Simulation summary

bixbyite diindium trioxide (space group No. 206), N(O)-N(O), charge +3, spin 1/2, about C1 symmetry, nucleus: In with 4 O at 2.06 to 2.12 Å and 2 N at 2.34 to 2.40 Å, 2.4 Å from the atom with the most spin / DD-PBE0 on HSE06 geometries / C_Q(¹¹⁵In) 489 MHz / local spin population from Voronoi analysis 0.009 electrons
indium gallium zinc oxide (space group No. 10), Ga(Zn)-N(O), Ga and Zn ordered in rows, charge +1, spin 1/2, on the O site with 2 Ga and 2 Zn at a mean 2.03 Å, about Cs symmetry, nucleus: In with 6 O at 2.14 to 2.22 Å, 3.22 Å from the atom with the most spin / PBEsol on HSE06 geometries / C_Q(¹¹⁵In) 133 MHz / local spin population from Voronoi analysis -0.001 electrons